Calculated properties

[r2SCAN+rVV10] VMnP (Pnma), (101) surface: electron work function = 4.45 eV
[r2SCAN meta-GGA] Sr2La3Ge3 (P6_3/mcm), (0001) surface: electron work function = 2.11 eV
[r2SCAN meta-GGA] Zr2IrAl3 (R-3m), (01-15) surface: electron work function = 3.98 eV
[r2SCAN meta-GGA] SrCa2Ni3Ir3 (C2/m), (001) surface: electron work function = 2.32 eV
[r2SCAN+rVV10] PdAuBi (P6_3/mmc), (10-12) surface: electron work function = 4.24 eV
[r2SCAN meta-GGA] La2NSe (P4/nmm), (001) surface: electron work function = 1.27 eV
[r2SCAN meta-GGA] Y2Pd (Pnma), (010) surface: electron work function = 3.15 eV
[r2SCAN+rVV10] Sc18Sn4N17 (R-3m), (0001) surface: electron work function = 3.79 eV
[r2SCAN meta-GGA] MnNi3Al4 (P4/mmm), (110) surface: electron work function = 4.72 eV
[r2SCAN meta-GGA] CsLaAu2As2 (P6_3/mmc), (0001) surface: electron work function = 1.06 eV
[r2SCAN meta-GGA] spinel AlV2O4 (Fd-3m), (111) surface: electron work function = 2.78 eV
[r2SCAN meta-GGA] Ni2AlSi3 (P-3m1), (01-16) surface, spin-unpolarized: electron work function = 4.64 eV